When MgIrCu2 (space group P4/mmm, tetragonal) is calculated with DFT-LDA, the heat of formation is -0.10 eV atom⁻¹.

When Sr3PtO4 (space group I4/mmm, tetragonal) is calculated with MACE-MPA-0 (machine-learned potential), the heat of formation is -2.24 eV atom⁻¹.

When TaNb2Au6 (space group R-3m, rhombohedral) is calculated with HSE, the heat of formation is -0.11 eV atom⁻¹.

When ordered Cd0.5Hg0.5S0.25Se0.75 (space group Pm, monoclinic) is calculated with r²SCAN+rVV10, the heat of formation is -0.47 eV atom⁻¹.

We ran MACE-MPA-0 (machine-learned potential) on LiCaIrH6 (space group F-43m, cubic) and found that its heat of formation is -0.62 eV atom⁻¹.

When Co7Cu (space group Fm-3m, cubic) is calculated with HSE, the heat of formation is -0.11 eV atom⁻¹.

We ran PET-OMat-S (machine-learned potential) on InAl3N3As (space group P3m1, trigonal) and found that its heat of formation is -0.57 eV atom⁻¹.

When Cu2GaBSe4 (space group I-4, tetragonal) is calculated with DFT-LDA, the heat of formation is -0.29 eV atom⁻¹.

We ran DFT-LDA on TaZnPtNi (space group I-4m2, tetragonal) (remark: doubtful: it includes the strain energy of another functional's geometry) and found that its heat of formation is -0.35 eV atom⁻¹.

We ran r²SCAN on SrMg5 (space group P6/mmm, hexagonal) and found that its heat of formation is 0.01 eV atom⁻¹.

When LuSb2O4Cl (space group P4/mmm) is calculated with r²SCAN+D3(BJ), the heat of formation is -2.24 eV atom⁻¹.

We ran GGA-PBEsol on Ni3AuSn2 (space group P-3m1, trigonal) and found that its heat of formation is -0.17 eV atom⁻¹.

We ran DFT-LDA on ZrZn3 (space group Pm-3m) (remark: doubtful: it includes the strain energy of another functional's geometry) and found that its heat of formation is -0.25 eV atom⁻¹.

We ran DFT-LDA on MgCdSn2O6 (space group Pm) and found that its heat of formation is -1.83 eV atom⁻¹.

We ran HSE on MgCu2SnTe3Se (space group Cm) and found that its heat of formation is -0.49 eV atom⁻¹.

We ran r²SCAN on HfCl4 (space group I41/amd, tetragonal) and found that its heat of formation is -1.98 eV atom⁻¹. Measurements on HfCl4 (P2/c) find a formation enthalpy of -236.66 kcal/mol (298 K, chlorination calorimetry).

We ran HSE on ordered HgGe0.5Si0.5As2 (space group I-4, tetragonal) and found that its heat of formation is -0.05 eV atom⁻¹.

When ordered BSi1.5Ge0.5P (space group C2, monoclinic) is calculated with WC, the heat of formation is -0.13 eV atom⁻¹.

We ran r²SCAN on ordered Hf0.5Zr1.5ZnN (space group Cm, monoclinic) and found that its heat of formation is -1.08 eV atom⁻¹.

We ran HSE on Hf2In2N (space group R-3m) and found that its heat of formation is -0.84 eV atom⁻¹.

When YZrSnC (space group P-3m1) is calculated with PET-OMat-S (machine-learned potential), the heat of formation is -0.69 eV atom⁻¹.

When Mn3HgTe4 (space group Pm, monoclinic) is calculated with GGA-PBEsol (remark: not the ground state), the heat of formation is 0.07 eV atom⁻¹.

When Li5H4F (space group C2/m, monoclinic) is calculated with r²SCAN, the heat of formation is -1.00 eV atom⁻¹.

When In5Ga2P3As4 (space group R3m, rhombohedral) is calculated with GGA-PBEsol, the heat of formation is -0.21 eV atom⁻¹.